Calculated properties

The (110) face of NbCoNiAl (F-43m) (d_slab = 4.2 Å) was studied in PBEsol+SOC, where its electron work function equals 4.50 eV. The (100) face of HfTiB4 (I-4m2) (d_slab = 6.4 Å) was studied in DFT-PBEsol, where its electron work function equals 4.62 eV. Within DFT-HSE06, the (001) face of MnAl2Ge (Cmcm) (d_slab = 11.8 Å) (remark: doubtful) is found to have an electron work function of 4.07 eV. The (11-20) surface of AgCu3Al3 (R3m) (6.9 Å film) was studied in DFT-r2SCAN, where its electron work function equals 4.21 eV. The (100) face of FeIr2Ni (I-4m2) (d_slab = 5.5 Å) was studied in DFT-PBEsol, where its electron work function equals 5.19 eV. Within r2SCAN+SOC, the (110) surface of Ta8Rh (I4/mmm) (13.6 Å film) is found to have an electron work function of 4.85 eV. Within r2SCAN+rVV10, the (001) face of Co4GaSe8 (F-43m) (d_slab = 5.0 Å) is found to have an electron work function of 5.24 eV. Within r2SCAN+rVV10+SOC, the (100) face of CaPd2GaGe (P4/nmm) (d_slab = 6.2 Å) is found to have an electron work function of 3.95 eV. The (11-20) face of Sc4SnBiN2 (P-6m2) (d_slab = 8.3 Å) was studied in DFT-r2SCAN, where its electron work function equals 3.49 eV. Within DFT (LDA), the (110) surface of WRh (P4/mmm) (5.8 Å film) is found to have an electron work function of 4.97 eV. A (110)-cut slab of Mg4ZnGa (~12 Å thick, outermost Ga replaced by Al) was studied in WC, where its electron work function equals 3.38 eV. A (100) film of ScGeO (about 7 Å thick (on the ordered crystal's own axes), with Lu for the outermost Sc) was studied in DFT-r2SCAN, where its electron work function equals 3.61 eV. The (100) face of monoclinic NaNiO2 (d_slab = 7.5 Å) was studied in DFT-PBEsol, where its electron work function equals 5.28 eV. The (111) face of Ta2Co6B (Fm-3m) (d_slab = 8.5 Å) was studied in DFT-r2SCAN (remark: doubtful), where its electron work function equals 5.19 eV. The (010) face of Mg8Au3Bi2 (Cmmm) (d_slab = 21.9 Å) was studied in DFT-HSE06, where its electron work function equals 4.43 eV. The (100) face of CaZn2GaAl (Imm2) (d_slab = 6.1 Å) was studied in DFT-HSE06, where its electron work function equals 3.68 eV.